Computed values

cubic BaCl2 (barium chloride) (Fm-3m) / r2SCAN+U / calculated Eg^dir: 4.21 eV
GdAgGe (P63mc) / r²SCAN / ΔEf: -0.64 eV per atom
tetragonal PrOs4Si2 (P4_2/mnm) / GGA-PBE / ΔEf: -0.41 eV per atom
LuOsGe (P-62m) / r²SCAN / net magnetization: 0.04 μB/atom